| formula | symmetry | system | method | remark | result |
|---|---|---|---|---|---|
| initially clean Ge(100)-p(2×2) with buckled dimers after adsorption of 6.3 HBr molecules per nm² | - | reaction HBr(g) → HBr(surface, split or whole), simulation cell with a 1.28 nm² cross-section parallel to the surface | RPBE//r2SCAN+rVV10 | r2SCAN+rVV10 missed its lab check on metals; a rebuilt layer, which a real surface needn't reach | mean energy of reaction for building up this coverage from zero -0.75 eV; coverage-averaged reaction energy, 4.7 nm⁻² → this coverage -0.08 eV |
| Ge-substituted wurtzite Al0.75Sc0.25N (cation-site fraction 12.5%) with compensating cation vacancies (cation-site fraction 4.17%) | - | no applied stress, one SQS realization with cell contents Al28Sc12Ge6N48, uniformly poled (one domain) | DFT (PBEsol) | not checked against measurements | e33 2.31 C/m2; e31 -0.47 C/m2; e15 -0.28 C/m2; clamped-film piezoelectric coefficient e31,f -1.61 C/m2 |
| gaseous CuF | - | name: copper monofluoride | binary-encounter-Bethe (BEB) theory on Hartree-Fock orbitals with an ωB97M-V threshold | not checked against measurements; its ionization threshold is unsure; Hartree-Fock's electronic state may differ from DFT's | total electron-impact ionization cross section at 12 eV 0.0530 Å²; total electron-impact ionization cross section at 15 eV 0.309 Å²; total electron-impact ionization cross section at 20 eV 1.07 Å²; total electron-impact ionization cross section at 30 eV 2.22 Å²; total electron-impact ionization cross section at 50 eV 3.45 Å²; total electron-impact ionization cross section at 70 eV 4.03 Å² |
| GaAl7N8 | Cm | substitutional Ru impurity at the Al site, ordered alloy, Wyckoff position 4b coordinated by 4 N atoms at 1.89 Å on average, using elemental reservoirs | hybrid DFT (HSE06) | a hybrid suits this metal reservoir poorly; not checked against measurements | formation energy (E_F = E_g/2) 6.26 eV; favoured charge state with the Fermi energy at the middle of the band gap 1 e; defect formation energy ΔH_D,q (q = +2, E_F = E_V) 2.86 eV; defect formation energy ΔH_D,q (q = +1, E_F = E_V) 3.64 eV; defect formation energy ΔH_D,q (q = 0, E_F = E_V) 6.36 eV; defect formation energy ΔH_D,q (q = -1, E_F = E_V) 9.75 eV |